Task: estimate the PBEsol result for ZrNbAs (space group No. 139).
Answer: average DOS within approximately ±0.2 eV of the Fermi level 0.539 states/eV per atom, Hill shear modulus 59.73 GPa, polycrystalline Young's modulus (Hill) 159.7 GPa, single-crystal elastic constant C11 197.1 GPa, single-crystal elastic constant C12 169.4 GPa and single-crystal elastic constant C13 105.8 GPa

Q: What does optB88-vdW give for SrAg₂GaSn (space group No. 44)?
A: The average DOS within approximately ±0.2 eV of the Fermi level is 0.495 states/eV per atom.

Q: What does PBEsol give for Ca₃GaO (space group No. 221) (biaxial ε∥ = +1.6%, (001) plane)?
A: The average DOS within approximately ±0.2 eV of the Fermi level is 0.708 states/eV per atom.

Task: estimate the MS-PBEl result for TiTa₃Si₂ (space group No. 42) (+1.5% biaxial (001) strain at constant perpendicular cell length).
Answer: average DOS within approximately ±0.2 eV of the Fermi level 0.606 states/eV per atom

Task: estimate the PBEsol result for WVRu₆ (space group No. 187).
Answer: average DOS within approximately ±0.2 eV of the Fermi level 1.273 states/eV per atom, Hill shear modulus 156.9 GPa, polycrystalline Young's modulus (Hill) 405.1 GPa, single-crystal elastic constant C11 517.0 GPa, single-crystal elastic constant C12 223.1 GPa and single-crystal elastic constant C13 210.7 GPa

Q: What does HSE06 give for IrSi2 (space group P-62m)?
A: The average DOS within approximately ±0.2 eV of the Fermi level is 0.460 states/eV per atom.

Task: estimate the r2SCAN+rVV10 result for Ta₂V₃Co (space group No. 166).
Answer: average DOS within approximately ±0.2 eV of the Fermi level 1.131 states/eV per atom

Q: What does rev-vdW-DF2 give for CaLaRu₂Sn₂ (space group No. 99) (biaxial ε∥ = +3%, (001) plane)?
A: The average DOS within approximately ±0.2 eV of the Fermi level is 0.625 states/eV per atom, the strain energy per atom is 22.25 meV/atom and the avg. in-plane stress (+ = tension) is 4.629 GPa.

Task: estimate the N12 result for TaNi2Ga (space group Fm-3m).
Answer: average DOS within approximately ±0.2 eV of the Fermi level 0.516 states/eV per atom and mean carrier speed at the Fermi energy 3.689 10⁵ m/s

Task: estimate the r2SCAN+D4 result for Ga₃AlN₃Sb (space group No. 8) (biaxial ε∥ = +1.2%, (001) plane).
Answer: average DOS within approximately ±0.2 eV of the Fermi level 0.019 states/eV per atom, strain energy per atom 2.206 meV/atom and avg. in-plane stress (+ = tension) 2.030 GPa

Task: estimate the HSE06 result for ScWO₄ (space group No. 65) (remark: doubtful: the cells may be in different spin or electronic states, so their differences needn't come from the stated change).
Answer: average DOS within approximately ±0.2 eV of the Fermi level 0.082 states/eV per atom

Task: estimate the PBEsol result for LaNi4Ag (space group F-43m) (remark: doubtful).
Answer: average DOS within approximately ±0.2 eV of the Fermi level 1.082 states/eV per atom